formula	space group	case	functional	remark	ballistic conductance per cross-sectional area (300 K, current along the wire) [×10¹⁵ S/m²]
HfSi2	Cmcm	free-standing 0.58 nm diameter [100] nanowire, 6 atoms per repeat, as Hf2Si4, in a competing spin state with moments of up to 0.15 μB that sum to 0.36 μB	DFT-r2SCAN	not checked against measurements; magnetic here, unlike the bulk, perhaps spuriously; another spin state competes	0.441